Simulation summary

We ran r2SCAN on the (103) facet of Na₂Ti₂Sb₂O (I4/mmm, No. 139) (outermost layer a half-occupied layer of Ti, subsurface Na) and found that its half the trace of the surface stress tensor (tensile positive) is 0.1 N/m. We ran r2SCAN on the (100) facet of zirconium monogermanide (Pnma, No. 62) (outermost layer Zr, subsurface Ge) and found that its half the trace of the surface stress tensor (tensile positive) is -0.1 N/m. We ran r²SCAN+rVV10 on the (100) facet of C₂₀H₂₆CoF₈N₄O₁₀ (P1̄, No. 2) (outermost layer H, subsurface H (out of OH), C, CH, a half-occupied layer of H, N, C (out of CH₂), N (out of CN), H, a half-occupied layer of C₄H₄, C (out of CN), 2 H (out of CH₂), a half-occupied layer of H, H, 2 H, O (out of OH), 2 O and F) and found that its half the trace of the surface stress tensor (tensile positive) is 0.0 N/m. We ran r²SCAN+rVV10 on the (100) surface of TiS3 (P21/m) (ending in S over S and Ti) and found that its half the trace of the surface stress tensor (tensile positive) is 0.1 N/m. When the (0001) surface of KErTe2 (R-3m) (ending in half a plane of K over Te) is calculated with r²SCAN+rVV10, the half the trace of the surface stress tensor (tensile positive) is -0.1 N/m. When the (01-15) surface of Ge2Se3 (R-3m) (ending in half a plane of Ge2Se over Se) is calculated with r²SCAN+rVV10, the half the trace of the surface stress tensor (tensile positive) is 0.9 N/m. When the (101̄) facet of VSe₄ (C2/c, No. 15) (outermost layer Se, subsurface 2 Se and Se) is calculated with r²SCAN+rVV10, the half the trace of the surface stress tensor (tensile positive) is 0.1 N/m. When the (011̄2) facet of Zr₃Ru₄In (R3̄m, No. 166) (outermost layer a half-occupied layer of Zr, subsurface 2 Ru) is calculated with r2SCAN, the half the trace of the surface stress tensor (tensile positive) is 1.3 N/m. When the (101̄1) facet of ScSnO₂ (R3̄m, No. 166) (outermost layer a half-occupied layer of Sn, subsurface O) is calculated with r2SCAN, the half the trace of the surface stress tensor (tensile positive) is 1.0 N/m. We ran r2SCAN on the (110) facet of B2 YbZn (outermost layer YbZn, subsurface YbZn) and found that its half the trace of the surface stress tensor (tensile positive) is 0.4 N/m. When the (130) facet of AgMgO₂ (Cmmm, No. 65) (outermost layer a half-occupied layer of AgMg, subsurface O) is calculated with r2SCAN, the half the trace of the surface stress tensor (tensile positive) is 1.1 N/m. We ran r²SCAN+rVV10 on the (112̄0) facet of Ge₄TeSe₃ (R3m, No. 160) (outermost layer a half-occupied layer of Ge₂Se₂, subsurface Ge₂TeSe) and found that its half the trace of the surface stress tensor (tensile positive) is 0.3 N/m. We ran r²SCAN+rVV10 on the (20-1) surface of Ba3Ge2N2 (P21/m) (ending in Ba over Ba and BaGeN) and found that its half the trace of the surface stress tensor (tensile positive) is 0.4 N/m. We ran r2SCAN on the (112̄0) facet of manganese carbodiimide (R3̄m, No. 166) (outermost layer MnCN₂, subsurface MnCN₂) and found that its half the trace of the surface stress tensor (tensile positive) is 0.6 N/m. We ran r2SCAN on the (100) facet of MoCr₂C (Cmcm, No. 63) (outermost layer MoCr₂C, subsurface MoCr₂C) and found that its half the trace of the surface stress tensor (tensile positive) is 4.2 N/m. We ran r2SCAN on the (101̄1) facet of SrIr₂P₂ (P3₂21, No. 154) (outermost layer a half-occupied layer of SrIr, subsurface P) and found that its half the trace of the surface stress tensor (tensile positive) is 0.4 N/m. We ran r2SCAN on the (101̄0) facet of Ca₃AuAl₃Si₂ (P6̄2m, No. 189) (outermost layer Ca, subsurface Si) and found that its half the trace of the surface stress tensor (tensile positive) is 0.9 N/m. When the (001) facet of HfVP (Pnma, No. 62) (outermost layer Hf, subsurface P) is calculated with r2SCAN, the half the trace of the surface stress tensor (tensile positive) is 2.4 N/m. When the (100) facet of C₆H₇BrN₂O₃Pb (P2₁/c, No. 14) (outermost layer Br, subsurface H) is calculated with r²SCAN+rVV10, the half the trace of the surface stress tensor (tensile positive) is 0.1 N/m. We ran r2SCAN on the (110) facet of MnCoAl₂ (P4/mmm, No. 123) (outermost layer a half-occupied layer of MnCo, subsurface 2 Al) and found that its half the trace of the surface stress tensor (tensile positive) is 1.4 N/m. When the (110) facet of Heusler ScPt₂Sn (outermost layer ScPt₂Sn, subsurface ScPt₂Sn) is calculated with r2SCAN, the half the trace of the surface stress tensor (tensile positive) is 2.6 N/m. When the (101) surface of Nb2RuPdSn2 (I-42d) (ending in half a plane of NbSn over Pd) is calculated with r2SCAN, the half the trace of the surface stress tensor (tensile positive) is 0.5 N/m. When the (110) facet of YCu₂O₄ (I4₁/a, No. 88) (outermost layer a half-occupied layer of Y, subsurface O) is calculated with r2SCAN, the half the trace of the surface stress tensor (tensile positive) is 1.9 N/m. When the (011) facet of SbO(AsO₄) (P2₁2₁2₁, No. 19) (outermost layer O, subsurface O, As and O) is calculated with r2SCAN, the half the trace of the surface stress tensor (tensile positive) is -0.4 N/m. When the (100) facet of BaSrAuO₃ (C2/m, No. 12) (outermost layer 2 O, subsurface BaSr) is calculated with r2SCAN, the half the trace of the surface stress tensor (tensile positive) is 1.9 N/m. When the (201̄) facet of Sn₃Se₄ (C2/m, No. 12) (outermost layer Se, subsurface Sn) is calculated with r²SCAN+rVV10, the half the trace of the surface stress tensor (tensile positive) is 0.1 N/m. When the (111) surface of IrCuZn2 (P4/mmm) (ending in IrCuZn2 over IrCuZn2) is calculated with r2SCAN, the half the trace of the surface stress tensor (tensile positive) is 3.4 N/m. When the (001) facet of SrBiS₂F (P4/nmm, No. 129) (outermost layer S, subsurface Bi) is calculated with r²SCAN+rVV10, the half the trace of the surface stress tensor (tensile positive) is 0.1 N/m. We ran r2SCAN on the (110) facet of La₂Ni₃ (Cmce, No. 64) (outermost layer a half-occupied layer of Ni, subsurface LaNi) and found that its half the trace of the surface stress tensor (tensile positive) is 2.0 N/m. When the (11-20) surface of Gd2Tl (P63/mmc) (ending in Gd2Tl over Gd2Tl) is calculated with r2SCAN, the half the trace of the surface stress tensor (tensile positive) is 1.3 N/m. We ran r2SCAN on the (100) facet of BaPdF₄ (I4/mcm, No. 140) (outermost layer 2 F, subsurface BaPd) and found that its half the trace of the surface stress tensor (tensile positive) is 0.1 N/m. We ran r²SCAN+rVV10 on the (11-20) surface of SnGe3Te4 (R3m) (ending in half a plane of Ge2Te2 over SnGeTe2) and found that its half the trace of the surface stress tensor (tensile positive) is 0.2 N/m.